Calculated properties

Compound; Case; Theory; Remark; ¹⁷O quadrupolar coupling constant C_Q [MHz]
a-GaZnO (Ga:Zn = 5:1); O atom (bonded to 3 Ga at 1.85 to 1.90 Å), defect-free, quenched sample 5; HSE06 on r²SCAN geometries; "such values missed their lab check; a learned potential made the glass"; 4.62